Computed values

- clean W(110), full inhibitor layer of phenol (bound by phenol → C6H5O* + ½ H2), 1.48 nm² surface unit cell, packing density 2.7 molecules/nm²: optB88-vdW//r²SCAN+rVV10 (remark: r2SCAN+rVV10 missed its lab check on layers' densities and losses) mean reaction energy per molecule -2.65 eV, reaction energy of putting back the most weakly held molecule -1.59 eV
- amorphous HfO₂ film surface with an areal OH density of 6.7/nm², full inhibitor layer of diethyl sulfide (bound by Et2S → Et2S*), 1.19 nm² surface unit cell, packing density 2.5 molecules/nm²: ωB97M-V//r²SCAN+rVV10 (remark: r2SCAN+rVV10 missed its lab check on layers' densities and losses; one patch of a glass that a learned potential made; this layer may not form) mean reaction energy per molecule -0.95 eV, reaction energy of putting back the most weakly held molecule -0.84 eV